First-principles data

crystal & symmetry & case & method & remark & surface energy [J/m²] \\
\hline
LiCaGaN$_2$ (lithium calcium gallium nitride) & P2$_1$/c, monoclinic & (010) facet, d$_{slab}$ = 6.9 Å & PET-OMat-S (machine-learned potential) & - & 1.19 \\
intermetallic LiScPdSn & F$\bar{4}$3m, cubic & (110) facet, d$_{slab}$ = 9.1 Å & HISS+SOC & doubtful: it includes the strain energy of another functional's geometry & 1.17 \\
Zr2TiRuN4 (0 1 0) & P21/m, No. 11 & 4.8 Å thick & r²SCAN & - & 2.45 \\
intermetallic Mg$_6$RhAg & I4/mmm, tetragonal & (100) facet, d$_{slab}$ = 4.6 Å & r2SCAN+SOC & doubtful: it includes the strain energy of another functional's geometry & 0.96 \\
In3Se2S2 & C2/m & (001) surface, 13.3 Å film & PBEsol & - & 0.25 \\
Zr5MoRh4 & P4/mmm & (110) surface, 7.0 Å film & HSE06 & doubtful: it includes the strain energy of another functional's geometry & 1.80 \\
Ba2MgF6 & P-3m1 & (10-10) surface, 5.0 Å film & SevenNet-0 (machine-learned potential) & - & 0.65 \\
NiCu2 & P-3m1 & (0001) surface, 18.4 Å film & WC & doubtful: it includes the strain energy of another functional's geometry & 1.71 \\
LaTa2Ru3 & P4/mmm & (110) surface, 8.9 Å film & r2SCAN+SOC & doubtful: it includes the strain energy of another functional's geometry & 2.03 \\
Hf$_2$RuSi$_2$ (hafnium ruthenium silicide) & C2/m, monoclinic & (010) facet, d$_{slab}$ = 6.0 Å & optB88-vdW & doubtful: it includes the strain energy of another functional's geometry & 2.52 \\
V3Fe2 & P4/mmm & (110) surface, 8.1 Å film & r²SCAN & doubtful: it includes the strain energy of another functional's geometry & 2.63 \\
Ca$_2$ZnNAs & P2$_1$/m, monoclinic & (010) facet, d$_{slab}$ = 7.6 Å & PBEsol & - & 1.04 \\